Simulation summary

At the r2SCAN meta-GGA level, monoclinic VWTaTiC2 in Pm, #6 (under uniaxial strain of +1.5% in the [100] direction) shows an electronic DOS in a window of about ±0.4 eV centered on the Fermi energy of 0.409 states/eV per atom, a strain-induced change in total energy of 3.292 meV/atom and a tension-positive uniaxial stress of 5.743 GPa. According to DFT-LDA, cubic palladium diselenide (PdSe2) in Pa-3, #205 (biaxial ε∥ = +0.75%, (110) plane) has an electronic DOS in a window of about ±0.4 eV centered on the Fermi energy of 0.581 states/eV per atom, a strain-induced change in total energy of 0.675 meV/atom and a mean in-plane normal stress in the tension-positive convention of 0.880 GPa. According to DFT (PBEsol), orthorhombic Al3MgB8 in Pmmm, #47 ((001) in-plane biaxial strain of +3.6%, no out-of-plane cell relaxation) has an electronic DOS in a window of about ±0.4 eV centered on the Fermi energy of 0.124 states/eV per atom, a strain-induced change in total energy of 31.32 meV/atom and a mean in-plane normal stress in the tension-positive convention of 14.79 GPa. According to WC, spinel ZnFe2O4 in Fd-3m (no spin) (remark: doubtful) has an electronic DOS in a window of about ±0.4 eV centered on the Fermi energy of 1.162 states/eV per atom. At the DFT (PBEsol) level, rhombohedral Au2O3I in R-3m, #166 (under 12 GPa pressure) shows an electronic DOS in a window of about ±0.4 eV centered on the Fermi energy of 0.662 states/eV per atom. According to MS2, alpha-pentatantalum trisilicide has an electronic DOS in a window of about ±0.4 eV centered on the Fermi energy of 0.362 states/eV per atom. According to DFT (PBE), hexagonal AlTa8ZrC6 in P-6m2, #187 has an electronic DOS in a window of about ±0.4 eV centered on the Fermi energy of 0.379 states/eV per atom. At the PBE+D3(BJ) level, hexagonal Sn3NbSe8 in P-6m2, #187 (constrained to the NbMo3Se8 lattice) shows an electronic DOS in a window of about ±0.4 eV centered on the Fermi energy of 0.674 states/eV per atom. At the AM05 level, orthorhombic Fe2BaS3 in Cmcm, #63 (+1.5% shear, axes [100] and [001]) shows an electronic DOS in a window of about ±0.4 eV centered on the Fermi energy of 0.627 states/eV per atom. According to LAK, hexagonal niobium carbide (NbC) in P63mc, #186 has an electronic DOS in a window of about ±0.4 eV centered on the Fermi energy of 0.467 states/eV per atom. According to rSCAN, a 2D form of gold difluoride (AuF2) has an electronic DOS in a window of about ±0.4 eV centered on the Fermi energy of 0.456 states/eV per atom. According to DFT (PBE), monoclinic Mo3ReS4Se4 in Pm, #6 has an electronic DOS in a window of about ±0.4 eV centered on the Fermi energy of 0.271 states/eV per atom. At the DFT-LDA level, hexagonal ReMo2NbS8 in P-6m2, #187 shows an electronic DOS in a window of about ±0.4 eV centered on the Fermi energy of 0.410 states/eV per atom and a maximum spin magnetic moment on a single atom of 0.010 μB. According to DFT (PBE), rhombohedral antimony in R-3m, #166 (remark: doubtful) has an electronic DOS in a window of about ±0.4 eV centered on the Fermi energy of 0.162 states/eV per atom. At the r²SCAN+SOC level, MoRe3S4Te4 in R3m (remark: doubtful) shows an electronic DOS in a window of about ±0.4 eV centered on the Fermi energy of 0.244 states/eV per atom. At the r²SCAN+D3(BJ) level, monoclinic ordered W0.75Mo0.25STe in Pm, #6 (under uniaxial strain of +1% in the [010] direction) shows an electronic DOS in a window of about ±0.4 eV centered on the Fermi energy of 0.272 states/eV per atom, a strain-induced change in total energy of 1.051 meV/atom and a tension-positive uniaxial stress of 1.384 GPa.